Computed values

cubic Pt3Ru (Pm-3m) was studied in DFT-PBEsol, where its bulk modulus equals 303 GPa.